Formula, Space group, Case, Method, Remark, Result
L12 TaCo3, -, "Ag-for-Co substitution (Ag_Co), 1 out of 24", DFT (LDA), doubtful: it includes the strain energy of another functional's geometry, ΔE_sub 1.81 eV
Ba3 F3 N1 (010), P21/m, 10.0 Å thick, DFT (r2SCAN), -, E_vac − E_CBM 0.91 eV
Ga1 Mg3, -, "film, in (111) orientation,, ~12 Å thick", MVS, "doubtful: the run may have ended in a false, metastable or unconverged electronic or spin state", E_vac − EF 3.81 eV
Rh1 Ru1 Ti1 Zn1 (110), F-43m, 10.6 Å thick, hybrid DFT (HSE06), doubtful: it includes the strain energy of another functional's geometry, surface energy σ 2.15 J/m²
Nb2 S4 Se4 Sn1 Ti1, C2/m, -, hybrid DFT (HSE06), doubtful: it includes the strain energy of another functional's geometry, formation enthalpy -0.90 eV atom⁻¹
Al2 Ga1 V5, I4/mmm, -, DFT-PBEsol, -, formation enthalpy -0.17 eV atom⁻¹
Al4 Fe5 Si1, P4/mmm, -, SevenNet-0 (machine-learned potential), -, C44 80.44 GPa; Poisson's ratio νH in the Hill approximation 0.336; longitudinal wave speed cL in a polycrystal 6.746 km s⁻¹; transverse acoustic velocity vT in polycrystalline form 3.355 km s⁻¹; ΘD (elastic) 495.4 K
NiC4N2H8O4, C2/m, -, r2SCAN+rVV10, -, average spacing between neighboring layers 4.116 Å
Hf2 Te3 (100), P21/m, 13.9 Å thick, SG4, doubtful, DOS within ~0.2 eV of EF 0.319 states/eV per atom
As1 Ba9 Bi2 O3, P-3m1, -, MACE-MPA-0 (machine-learned potential), -, transverse acoustic velocity vT in polycrystalline form 1.339 km s⁻¹; ΘD (elastic) 138.4 K
Ge2 Sr1, R-3m, "neutral vacancy on the Sr sublattice (V_Sr), supercell size: 24 atoms", DFT (r2SCAN), -, average outward movement of the atoms coordinating the defect site -0.028 Å; largest atomic shift in the host crystal 0.111 Å
Mg1 Pd1 Si2 Sr1 (100), I-4m2, 4.2 Å thick, DFT (r2SCAN), -, surface energy σ 0.96 J/m²
La1 Nb1 O1 P1, P4/nmm, "N-for-O substitution (N_O), 1 out of 8", WC, -, DOS within ~0.4 eV of EF 0.410 states/eV per atom
Pt3Pd3GeSi2, P3, "neutral O interstitial, 27-atom cell, from the pure elements", LAK, doubtful: it includes the strain energy of another functional's geometry, E_form 0.37 eV
Ni1 O6 Ta2, P42/mnm, "Ru-for-Ni substitution (Ru_Ni), 1 out of 4", r2SCAN0, doubtful, computed max. energy gap near EF 3.184 eV
CmCd3O4, Pm-3m, -, HSEsol, -, volume 13.9 Å³/atom
Mo2 N3 Ti2 (100), I4/mmm, 10.5 Å thick, DFT-PBEsol, -, surface energy σ 1.90 J/m²
Sc2SbTe, R-3m, -, DFT-PBEsol, -, formation enthalpy -1.11 eV atom⁻¹
ordered Cd0.5Zn0.5I2, P-4m2, "Ga-for-Zn substitution (Ga_Zn), 1 out of 4", r2SCAN+rVV10, "doubtful: the moment doesn't fit the electron count, so bands are partly filled on this k-mesh", total spin magnetic moment of the cell 0.777 μB; maximum local spin moment 0.229 μB
Y6P2As3Sb, C2/m, -, DFT (r2SCAN), -, average distance between Y and its 6 nearest neighbours 2.923 Å
Ba3 La1 O9 Ru2, P63/mmc, "neutral vacancy on the Ru sublattice (V_Ru), supercell size: 30 atoms", HSE03, -, computed max. energy gap near EF 0.565 eV; computed occupied-unoccupied gap 0.565 eV; total spin magnetic moment of the cell 4 μB; maximum local spin moment 1.300 μB
MnSi2, I4/mmm, "(001) surface, 14.6 Å film", hybrid DFT (HSE06), doubtful, E_vac − EF 4.57 eV
In6 La5 Y1 (001), Immm, 8.2 Å thick, DFT-PBEsol, -, DOS within ~0.2 eV of EF 1.192 states/eV per atom
ordered Cd0.4Zn0.6Se, I-4m2, "Cu-for-Zn substitution (Cu_Zn) (site 1 of 2), 1 out of 9", DFT-PBEsol, doubtful: it relaxed to a cell whose proportions differ from the given one's by over 8%, computed max. energy gap near EF 0.665 eV; computed occupied-unoccupied gap 0.000 eV
BaHfS3, Cmmm, "Nb substituting for Hf, 1 in 6", DFT (LDA), doubtful, total spin magnetic moment of the cell 0.482 μB; maximum local spin moment 0.257 μB
Cu2 La3 Zn1, P4/mmm, -, PET-OMAD-S (machine-learned potential), -, C44 20.60 GPa; Poisson's ratio νH in the Hill approximation 0.400; longitudinal wave speed cL in a polycrystal 3.238 km s⁻¹; transverse acoustic velocity vT in polycrystalline form 1.324 km s⁻¹; ΘD (elastic) 155.7 K
ordered Sn0.5Ge0.5Bi2Te4, -, 2D sheet, DFT (LDA), -, valence band maximum below the vacuum level 5.08 eV
In4AlP4As, I-4m2, -, DFT (r2SCAN), -, electron effective mass m* 0.10 m0
Al5 Fe4 Ni1, P4/mmm, "Pt-for-Ni substitution (Pt_Ni), 1 out of 4", DFT (r2SCAN), doubtful, DOS within ~0.4 eV of EF 0.491 states/eV per atom; spin polarization P close to the Fermi level -34.20 %; total spin magnetic moment of the cell 13.52 μB; maximum local spin moment 2.563 μB
Al2 Ga1 P3 (110), C2221, 10.4 Å thick, mBEEF, doubtful: it includes the strain energy of another functional's geometry, surface energy σ 1.64 J/m²
B2 Co5 Ti3, P4/mbm, "neutral vacancy on the Ti sublattice (V_Ti) (8-fold site), 40-atom supercell, referenced to the pure elements", r2SCAN+rVV10, doubtful, E_form 3.40 eV
Fe12Ga2SiGe, I4/mmm, -, DFT-PBEsol, -, volume 11.1 Å³/atom